Computed values

Formula  Space group  Case  Theory  Remark  Result
Pt  Fm-3m  Al_Pt at the 60° 1/2⟨110⟩ dislocation, 1/2⟨110⟩(111) slip system, dislocation line along ⟨110⟩, one defect every 8.3 Å along the dislocation  r²SCAN on PBEsol geometries  this method missed its lab check in other metals; only the best place tried, as it's hardly bound or is repelled  defect–dislocation binding energy, positive for attraction 0.01 eV
GaAs  F-43m  Zn on Ga's site at the As core of the Lomer edge dislocation, Burgers vector 1/2⟨110⟩, line along ⟨110⟩, glide plane (001), core structure: 5/7 ring, one defect per 16.0 Å of line  DFT (r2SCAN)  this method missed its lab check in Si; the clean dislocation would itself be charged; includes the potential of a charged line, which depends on the cell; the crystal between the cell's cores is strongly sheared  binding energy to the dislocation in charge state -1 (positive = attractive) 0.71 eV
Mo  Im-3m  Bi on Mo's site at the ⟨100⟩ edge dislocation, Burgers vector ⟨100⟩, line along ⟨011⟩, glide plane (011), one defect per 8.9 Å of line  r²SCAN on PBEsol geometries  this method missed its lab check in other metals  defect–dislocation binding energy, positive for attraction 2.39 eV
GaP  F-43m  Cu on Ga's site at the P core of the Lomer edge dislocation, Burgers vector 1/2⟨110⟩, line along ⟨110⟩, glide plane (001), core structure: 5/7 ring, one defect per 15.4 Å of line  dielectric-dependent r²SCAN hybrid on r²SCAN geometries  the same calculation in r2SCAN missed its lab check in Si; includes the potential of a charged line, which depends on the cell; the crystal between the cell's cores is strongly sheared  binding energy to the dislocation in charge state -2 (positive = attractive) 1.35 eV